Ir (C2/m, No. 12), neutral point defect Vac_Ir (site 1 of 2), 27-atom simulation cell, with respect to the elemental phases | r²SCAN | defect formation energy: 1.7 eV